Task: estimate the ωB97X-D3(BJ) result for the product complex for the gas-phase ligand-exchange reaction Hf(CH3O)4 + AlCl3 → Hf(CH3O)3Cl + Al(CH3O)Cl2 (total electron spin 0).
Answer: r(Hf–O) of the scissile bond 2.19 angstrom, Mayer bond order of the Hf–O bond broken in the reaction 0.45, r(Al–Cl) of the scissile bond 4.72 angstrom, Mayer bond order of the Al–Cl bond broken in the reaction 0.00, d(Hf–Cl) for the bond formed by the reaction 2.40 angstrom and Hf-Cl Mayer bond order (bond formed by the reaction) 0.97

Task: estimate the ωB97X-D3(BJ) result for the transition state of the gas-phase oxidative addition Rh(EtCp) + H2O → RhH(EtCp)(OH) (triplet path).
Answer: magnitude of ν_imag 1093 cm⁻¹, sum of Hirshfeld charges on the atoms of the first reactant 0.15 e and integrated spin density on the atoms of reactant 1 1.76

Q: What does harmonic transition-state theory on RPBE//rev-vdW-DF2 give for SiH2Cl2* → SiHCl2* + H* on TaSi2(10-12), Si-terminated, 3.9 N(CH3)2 nm⁻² precoverage (periodic surface cell of 1.53 square nanometres) (remark: an adsorbed state may be short-lived; it may split as it lands; the layer rearranges into a higher form than its reference, and a lower one may exist; getting through the layer probably has a higher barrier; the reactant is unbound in this method, so this means little)?
A: The log10 of the rate constant of the forward reaction in s⁻¹ at 200 °C is 1.1, the log10 of the rate constant of the forward reaction in s⁻¹ at 300 °C is 2.8 and the log10 of the rate constant of the forward reaction in s⁻¹ at 400 °C is 4.0.

Q: What does DFT-PBEsol give for the band of the Hf-O stretch of OH bonded to three Hf (the lower in wavenumber of 2 such; one mode per cell) at the reacting site before the step O-H* + O-HfCl3* → (O)2HfCl2* + HCl (earlier: HfCl4 binds at O-H and loses Cl as HCl; one surface proton had also moved) on hydroxylated monoclinic HfO2(001), with 7.6 bridging OH per nm² (1.1 nm² cell)?
A: The average bond length for the stretching mode is 2.227 angstrom.

Q: What does HSE06//r²SCAN+rVV10 give for the removal of one surface atom as NH3(g) on GaN(10-10) with one NH2 on each top Ga and one H on each top N, after adsorption of 1.0 HF per nm² (in-plane supercell area: 0.99 nm2) (remark: not checked against measurements; an upper bound)?
A: The lowest-energy removal cost among the sites examined, any ligands taken off the surface is 0.21 eV.

Q: What does DFT (r2SCAN) give for 12.5 cat.% Gd + 6.25 cat.% Si co-doped tetragonal Hf0.5Zr0.5O2 (P42/nmc) with compensating O vacancies on 3.12% of O sites (fully relaxed Hf13Zr13Gd4Si2O62 supercell, one special quasi-random structure) (remark: not checked against measurements; the tetragonal cell is distorted, and is tetragonal only on average)?
A: The one third of the trace of the optical dielectric tensor is 4.69.

Q: What does PBEsol on r²SCAN geometries give for silver diffusion via vacancies in rhodium silicide (RhSi) (Pnma, no. 62) (Si sublattice, paired with V_Si, lattice parameters b < a < c) (remark: not checked against measurements)?
A: The E_b(solute–vacancy), with E_b > 0 for attraction is 0.41 eV.

Task: estimate the r²SCAN+rVV10 on rev-vdW-DF2 geometries result for an ordered monolayer of the phosphonic acid C18H39O3P (R-PO(OH)2 → RPO3H* + ½ H2, R = octadecyl) on uncoated θ-TaN(0001) whose outermost layer is Ta (packing density 3.84 molecules/nm², 2 per supercell) (remark: not checked against measurements; the uncoated surface has a lower, rebuilt form; a head's P has sunk onto the metal, so it's no plain phosphonate; a packing that reacted further is lower, so the layer may not last; a proton has passed between the heads, so the equation gives their average form).
Answer: SAM formation energy per molecule vs the unfunctionalized surface and gas-phase precursor (negative if exothermic) -4.87 eV

Task: estimate the harmonic transition-state theory on optB88-vdW//rev-vdW-DF2 result for the reaction Ir(MeCp)(cod)* + O* → Ir(cyclo[CCH2CH2CHCHCH2CH2CH])(MeCp)* + OH* on Ir(111) precovered with 5.0 O per nm² (1.61 nm² cell, cod: 1,5-cyclooctadiene) (remark: the same calculation in rev-vdW-DF2 missed its lab check on clean surfaces' barriers; may be too fast, as any rise to the separated fragments isn't counted).
Answer: 200 °C forward rate constant per site at unit coverages, log10(k/s⁻¹) 2.6, 300 °C forward rate constant per site at unit coverages, log10(k/s⁻¹) 4.4 and 400 °C forward rate constant per site at unit coverages, log10(k/s⁻¹) 5.7

Q: What does r²SCAN+rVV10 on rev-vdW-DF2 geometries give for an ordered monolayer of the alcohol C12H26O (R-OH → RO* + ½ H2, R = dodecyl) on bare Ag(111) surface (packing density 3.97 molecules/nm², 2 per supercell) (remark: this kind of calculation missed its lab check; such changes were mostly too negative)?
A: The WF shift vs. uncoated substrate is -0.80 eV.

Q: What does rev-vdW-DF2 give for Ti(N(CH3)2)3Cp adsorbed on Si-terminated C54-TiSi2(111) precovered with 7.7 CH3 per nm² (periodic surface cell of 1.82 square nanometres)?
A: The Bader net charge Q_ads is -0.01 e, the adsorption-induced work function shift Δφ is -0.08 eV and the maximum harmonic vibrational wavenumber of the adsorbate is 3162 cm⁻¹.

Task: estimate the PBEsol (partly with r²SCAN force constants) + T-matrix and Boltzmann transport result for interstitial manganese (Mn_{i}) in 3C-silicon carbide (defects of charge +1 at 1 × 10²⁰ cm⁻³, no scattering by free electrons or holes) (remark: the same calculation in r2SCAN missed its lab check on dopants that give free carriers; the defect's scattering is probably a little low; may not be converged in the phonon mesh).
Answer: κ_lat at 300 K with boundary scattering (L = 20 nm) 28.8 W m⁻¹ K⁻¹, κ_lat at 300 K with boundary scattering (L = 100 nm) 64.9 W m⁻¹ K⁻¹ and κ_lat at 300 K with boundary scattering (L = 1000 nm) 123 W m⁻¹ K⁻¹

Q: What does DFT (r2SCAN) give for the fluorine-zirconium pair (F_{O}–Zr_{Y}) in cubic yttrium oxide (charge state 0, at the Y site coordinated by 6 O at 2.25–2.33 Å)?
A: The Bader charge of one O atom 3.2 Å from the defect center is -1.43 e, the Bader charge of one Y atom 3.3 Å from the defect center is 2.20 e, the Bader charge of one O atom 3.4 Å from the defect center is -1.47 e, the Bader charge of one O atom 3.5 Å from the defect center is -1.47 e, the avg. Bader charge (2 O sites, 3.7 Å from defect center) is -1.47 e and the Bader charge of one O atom 4.5 Å from the defect center is -1.46 e.

Q: What does CCSD(T)//ωB97X-D3(BJ) give for the gas-phase dissociative electron attachment e⁻ + Sc(OH)(OEt)2 → Sc(OEt)2⁻ + OH (remark: not checked against measurements)?
A: The thermochemical onset at 0 K is 4.66 eV.

Q: What does HSE06-D3//r²SCAN+rVV10 give for Zr(NEtMe)4 adsorbed on Ge(100)-(2×1), with one Cl on each dimer atom (adsorbed as the whole molecule, 0.39 per square nanometre) (remark: not checked against measurements; the gap nearly closes, so it's sensitive to the cell and method; at best metastable, as a reacted form is lower in r2SCAN+rVV10)?
A: The energy of adsorption, negative when adsorption is favorable is -0.71 eV.

Q: What does PBE0-D3(BJ)/SMD//B3LYP-D4 with no outer waters and a literature proton hydration energy give for the dissociation of aqueous [Fe(C3H2O4)(H2O)4] into [Fe(C3H2O4)(OH)(H2O)2]⁻, H⁺ and H2O (ligand, in any protonation state: malonate) (remark: the same calculation in ωB97M-V/SMD missed its lab check; the method's mean absolute error on like measurements is 4.1 log units)?
A: The pK_a at 25 °C is 10.3.